First-principles data

1. orthorhombic As2 In8 P5 Sb1 (space group Amm2): PET-OMat-S (machine-learned potential) arithmetic mean of the Voigt and Reuss shear moduli 27.97 GPa, Hill-averaged Young's modulus 71.00 GPa, Poisson's ratio νH in the Hill approximation 0.269, empirically predicted hardness HV 4.223 GPa
2. cubic Fe12 Pd1 Pt3 (space group Im-3m): EAM (force field) arithmetic mean of the Voigt and Reuss shear moduli 39.95 GPa, Hill-averaged Young's modulus 110.2 GPa, largest normal-mode wavenumber at the simulation cell's Brillouin-zone center 260.2 cm^-1, enthalpy of mixing ΔH_mix from the Pm-3m end members Fe3Pt and Fe3Pd 7.760 meV/atom, Poisson's ratio νH in the Hill approximation 0.379
3. monoclinic Pt2 S6 Zr1 (space group C2/m): rVV10 arithmetic mean of the Voigt and Reuss shear moduli 23.74 GPa, Hill-averaged Young's modulus 59.97 GPa, Poisson's ratio νH in the Hill approximation 0.263
4. tetragonal Al1 Au6 Ca4 Ga7 In2 (space group I-42m): PET-OMat-S (machine-learned potential) arithmetic mean of the Voigt and Reuss shear moduli 16.93 GPa, Hill-averaged Young's modulus 46.74 GPa, largest normal-mode wavenumber at the simulation cell's Brillouin-zone center 239.7 cm^-1, enthalpy of mixing ΔH_mix from the P-4m2 end members Ca2Au3InGa4 and Ca2Au3InAl4 -7.671 meV/atom, Poisson's ratio νH in the Hill approximation 0.381, longitudinal sound velocity vl (polycrystalline) 3.295 km/s
5. orthorhombic Ag21 Al2 Sn1 (space group Immm): MACE-MPA-0 (machine-learned potential) arithmetic mean of the Voigt and Reuss shear moduli 22.64 GPa, Hill-averaged Young's modulus 61.92 GPa, largest normal-mode wavenumber at the simulation cell's Brillouin-zone center 167.8 cm^-1, enthalpy of mixing ΔH_mix from the Fm-3m end members Ag7Al and Ag7Sn -3.198 meV/atom, Poisson's ratio νH in the Hill approximation 0.368, longitudinal sound velocity vl (polycrystalline) 3.398 km/s
6. monoclinic Ge3 S2 Se1 Sn1 Te1 (space group Cm): PET-OMat-S (machine-learned potential) arithmetic mean of the Voigt and Reuss shear moduli 17.45 GPa, Hill-averaged Young's modulus 44.32 GPa, largest normal-mode wavenumber at the simulation cell's Brillouin-zone center 254.2 cm^-1, enthalpy of mixing ΔH_mix from the R3m end members SnGe3S2Se2 and SnGe3S2Te2 2.953 meV/atom, Poisson's ratio νH in the Hill approximation 0.270, longitudinal sound velocity vl (polycrystalline) 3.309 km/s
7. tetragonal Ir5 Ru4 (space group I4/mmm): PET-OMAD-S (machine-learned potential) arithmetic mean of the Voigt and Reuss shear moduli 249.0 GPa, Hill-averaged Young's modulus 603.6 GPa, elastic stiffness constant C11 698.4 GPa, elastic stiffness constant C12 140.1 GPa, elastic stiffness constant C13 211.3 GPa, elastic stiffness constant C33 623.5 GPa
8. monoclinic Cs2 I5 Tl3 (space group C2/m): PET-MAD-S 1.6+D3(BJ) (machine-learned potential) arithmetic mean of the Voigt and Reuss shear moduli 4.80 GPa, Hill-averaged Young's modulus 12.70 GPa, Poisson's ratio νH in the Hill approximation 0.324, longitudinal sound velocity vl (polycrystalline) 1.874 km/s, vt (polycrystal) 0.957 km/s, Debye temperature from elastic constants 87.85 K
9. orthorhombic ordered Hg0.5Zn0.5S (space group Pna2_1): PET-OMAD-S (machine-learned potential) arithmetic mean of the Voigt and Reuss shear moduli 23.07 GPa, Hill-averaged Young's modulus 62.09 GPa, Poisson's ratio νH in the Hill approximation 0.346, longitudinal sound velocity vl (polycrystalline) 3.963 km/s, vt (polycrystal) 1.923 km/s, Debye temperature from elastic constants 229.7 K
10. monoclinic N4 Nb1 O4 Ta3 (space group Cm): MACE-MPA-0 (machine-learned potential) arithmetic mean of the Voigt and Reuss shear moduli 63.97 GPa, Hill-averaged Young's modulus 173.3 GPa, largest normal-mode wavenumber at the simulation cell's Brillouin-zone center 904.1 cm^-1, enthalpy of mixing ΔH_mix from the C2/m end members TaNO and NbNO -3.818 meV/atom, Poisson's ratio νH in the Hill approximation 0.355, longitudinal sound velocity vl (polycrystalline) 6.153 km/s
11. tetragonal Mg3 Mn1 O4 (space group I4/mmm): SevenNet-0 (machine-learned potential) (remark: not the ground state) arithmetic mean of the Voigt and Reuss shear moduli 72.62 GPa, Hill-averaged Young's modulus 184.9 GPa, elastic stiffness constant C11 214.4 GPa, elastic stiffness constant C12 96.98 GPa, elastic stiffness constant C13 95.78 GPa, elastic stiffness constant C33 217.5 GPa
12. La3Rh2In2Ga (space group Amm2): SevenNet-0 (machine-learned potential) arithmetic mean of the Voigt and Reuss shear moduli 13.89 GPa, Hill-averaged Young's modulus 38.81 GPa, largest normal-mode wavenumber at the simulation cell's Brillouin-zone center 128.8 cm^-1, enthalpy of mixing ΔH_mix from the P-62m end members La3Rh2In3 and La3Rh2Ga3 2.195 meV/atom, Poisson's ratio νH in the Hill approximation 0.397, longitudinal sound velocity vl (polycrystalline) 3.293 km/s
13. tetragonal O6 Ta2 W1 (space group P4_2/mnm): PET-OMat-S (machine-learned potential) (remark: doubtful: it relaxed to a cell whose proportions differ from the given one's by over 8%) arithmetic mean of the Voigt and Reuss shear moduli 63.52 GPa, Hill-averaged Young's modulus 172.9 GPa, elastic stiffness constant C11 254.0 GPa, elastic stiffness constant C12 216.6 GPa, elastic stiffness constant C13 175.6 GPa, elastic stiffness constant C33 238.8 GPa
14. orthorhombic Cs2 Pd1 Se2 (space group Immm): DFT (PBEsol) arithmetic mean of the Voigt and Reuss shear moduli 11.04 GPa, Hill-averaged Young's modulus 29.37 GPa, Poisson's ratio νH in the Hill approximation 0.331, longitudinal sound velocity vl (polycrystalline) 2.778 km/s, vt (polycrystal) 1.397 km/s, Debye temperature from elastic constants 148.3 K
15. CaBiS2Br (space group C2/m): MACE-MPA-0 (machine-learned potential) arithmetic mean of the Voigt and Reuss shear moduli 16.13 GPa, Hill-averaged Young's modulus 40.85 GPa, Poisson's ratio νH in the Hill approximation 0.266, longitudinal sound velocity vl (polycrystalline) 3.308 km/s, vt (polycrystal) 1.867 km/s, Debye temperature from elastic constants 203.1 K
16. hexagonal Al3 Ru1 Sn2 Y3 (space group P-62m): PET-MAD-S 1.6 (machine-learned potential) arithmetic mean of the Voigt and Reuss shear moduli 52.69 GPa, Hill-averaged Young's modulus 128.4 GPa, elastic stiffness constant C11 121.9 GPa, elastic stiffness constant C12 43.02 GPa, elastic stiffness constant C13 49.26 GPa, elastic stiffness constant C33 165.2 GPa
17. triclinic Ba4 S7 Se1 Si2 (space group P1): MACE-MPA-0 (machine-learned potential) arithmetic mean of the Voigt and Reuss shear moduli 14.07 GPa, Hill-averaged Young's modulus 36.37 GPa, largest normal-mode wavenumber at the simulation cell's Brillouin-zone center 511.9 cm^-1, enthalpy of mixing ΔH_mix from the P21/m end members Ba2SiSe4 and Ba2SiS4 5.868 meV/atom, Poisson's ratio νH in the Hill approximation 0.292, longitudinal sound velocity vl (polycrystalline) 3.562 km/s
18. orthorhombic As6 Ba3 Ir3 Ni2 Ru1 (space group F222): PET-OMat-S (machine-learned potential) arithmetic mean of the Voigt and Reuss shear moduli 29.06 GPa, Hill-averaged Young's modulus 76.58 GPa, largest normal-mode wavenumber at the simulation cell's Brillouin-zone center 250.1 cm^-1, enthalpy of mixing ΔH_mix from the I-4m2 end members BaRuIrAs2 and BaNiIrAs2 -3.553 meV/atom, Poisson's ratio νH in the Hill approximation 0.317, longitudinal sound velocity vl (polycrystalline) 3.567 km/s
19. Sc2W2C3 (space group C2/m): PET-OMAD-S (machine-learned potential) arithmetic mean of the Voigt and Reuss shear moduli 116.3 GPa, Hill-averaged Young's modulus 283.6 GPa, Poisson's ratio νH in the Hill approximation 0.219, longitudinal sound velocity vl (polycrystalline) 5.887 km/s, vt (polycrystal) 3.530 km/s, Debye temperature from elastic constants 500.4 K
20. monoclinic B1 Ga2 P3 (space group Cm): PET-OMat-S (machine-learned potential) arithmetic mean of the Voigt and Reuss shear moduli 65.19 GPa, Hill-averaged Young's modulus 159.2 GPa, Poisson's ratio νH in the Hill approximation 0.221, empirically predicted hardness HV 9.843 GPa, longitudinal sound velocity vl (polycrystalline) 6.867 km/s, vt (polycrystal) 4.111 km/s
21. orthorhombic Ba6 Hg1 In3 Zn2 (space group Immm): MACE-MPA-0 (machine-learned potential) arithmetic mean of the Voigt and Reuss shear moduli 16.81 GPa, Hill-averaged Young's modulus 41.45 GPa, largest normal-mode wavenumber at the simulation cell's Brillouin-zone center 86.19 cm^-1, enthalpy of mixing ΔH_mix from the Fm-3m end members Ba2ZnIn and Ba2HgIn 0.907 meV/atom, Poisson's ratio νH in the Hill approximation 0.233, longitudinal sound velocity vl (polycrystalline) 2.945 km/s
22. NaTl3Br4 (space group Cmmm): MACE-MPA-0 (machine-learned potential) arithmetic mean of the Voigt and Reuss shear moduli 5.96 GPa, Hill-averaged Young's modulus 16.15 GPa, Poisson's ratio νH in the Hill approximation 0.355
23. tetragonal Ag1 Pt1 Zr4 (space group P4/mmm): EAM (force field) arithmetic mean of the Voigt and Reuss shear moduli 25.02 GPa, Hill-averaged Young's modulus 70.13 GPa, elastic stiffness constant C11 128.5 GPa, elastic stiffness constant C12 109.3 GPa, elastic stiffness constant C13 117.0 GPa, elastic stiffness constant C33 126.8 GPa
24. Nb2Ir2GaSb (space group I-42d): MACE-MPA-0+D3(BJ) (machine-learned potential) arithmetic mean of the Voigt and Reuss shear moduli 65.64 GPa, Hill-averaged Young's modulus 176.0 GPa, elastic stiffness constant C11 264.2 GPa, elastic stiffness constant C12 142.6 GPa, elastic stiffness constant C13 141.9 GPa, elastic stiffness constant C33 274.2 GPa